DFT results

Formula, Symmetry, System, Functional, Remark, Result
monoclinic HfO2, P21/c, "Ti on Hf's site next to Zr on Hf's site, charge +1, spin 1/2, about C1 symmetry, nucleus: Ti with 7 O at 1.88 to 2.24 Å, part of the defect, 2.06 Å from the atom with the most spin", HSE06, -, Voronoi spin population of the atom -0.035 electrons; spin-up minus spin-down s occupation in the atom's PAW sphere -0.002 electrons; PAW-sphere p spin population of the atom -0.003 electrons; integrated d spin density inside the atomic PAW sphere -0.035 electrons
3C-carborundum, F4̄3m, "B_C–P_Si pair, 3C polytype, charge +1, spin 1/2, about Cs symmetry, nucleus: Si with 3 C at 1.89 Å and 1 B at 1.95 Å, 1.95 Å from the atom with the most spin", PBEsol on HSE06 geometries, probably depends on the cell's size, Voronoi spin population of the atom 0.004 electrons